First-principles data

* an O vacancy with added 2 H near the interface of amorphous HfO2 on amorphous In3GaZn2O8, 6.4 Å into the amorphous In3GaZn2O8 from interface 1: r2SCAN (remark: one site in one model; a lower structure may be missing; the passivant doesn't stay bonded at the defect; not checked against measurements) binding energy (positive if bound) relative to 2 separate atoms of interstitial H 6.3 Å into the amorphous In3GaZn2O8 (Fermi level at the VBM of amorphous In3GaZn2O8) -0.37 eV, binding energy (positive if bound) relative to 2 separate atoms of interstitial H 6.3 Å into the amorphous In3GaZn2O8 (Fermi level at mid-gap of amorphous In3GaZn2O8) -0.37 eV, binding energy (positive if bound) relative to 2 separate atoms of interstitial H 6.3 Å into the amorphous In3GaZn2O8 (Fermi level at the CBM of amorphous In3GaZn2O8) -0.37 eV